Ba3Mg4Zn4 (space group Immm) / DFT-r2SCAN / N_5d(EF) of Ba in states/(eV·Ba atom) 1.25 / N_3d(EF) of Zn in states/(eV·Zn atom) 0.004